Calculations on the (101) surface of tetragonal Pt₄Zn (space group No. 87) with r2SCAN yield a work function of 5.1 eV.
With r2SCAN, we obtain for the (110) surface of LaAl3 (space group Cmcm) a work function of 3.0 eV.
Calculations on the (110) surface of cubic Ti₄Ge₃ (space group No. 220) with PBEsol yield a work function of 3.6 eV.
With r2SCAN, we obtain for the (001) surface of LaRu2Si2 (space group I4/mmm) a work function of 2.0 eV.
Calculations on the (224̄3) surface of C40 TaSi₂ (space group No. 181) with r2SCAN yield a work function of 4.5 eV. In experiments on TaSi2 (P6222), the work function is 4.71 eV (298 K).
Calculations on the (101̄0) surface of hexagonal ScRhTe (space group No. 186) with r2SCAN yield a work function of 4.0 eV.
With r2SCAN, we obtain for the (101̄2) surface of trigonal Co₂RuAl₃ (space group No. 164) (spin-restricted) a work function of 4.8 eV.
Calculations on the (001) surface of TaPd3 (space group Pmmn) with r2SCAN yield a work function of 4.8 eV.
With r2SCAN, we obtain for the (11-20) surface of V3OsBe8 (space group P3m1) a work function of 4.8 eV.
Calculations on the (001) surface of tetragonal BaSc₂HfInCO (space group No. 129) with r2SCAN yield a work function of 1.7 eV.
Calculations on the (110) surface of orthorhombic Y₂Ni₄Ga₃ (space group No. 64) (spin-restricted) with r2SCAN yield a work function of 3.8 eV.
Calculations on the (0001) surface of Ti4C3F (space group P63/mmc) with r2SCAN yield a work function of 4.2 eV.
With r2SCAN, we obtain for the (023) surface of orthorhombic EuSc₄O₆ (space group No. 63) a work function of 3.1 eV.
With r2SCAN, we obtain for the (101̄2) surface of hexagonal Ti₄CuO₂ (space group No. 194) a work function of 3.8 eV.
With r2SCAN, we obtain for the (116) surface of tetragonal HfCo₂Si₂ (space group No. 139) (spin-restricted) a work function of 4.4 eV.
With r2SCAN, we obtain for the (101) surface of orthorhombic NbW₂B (space group No. 63) a work function of 4.7 eV.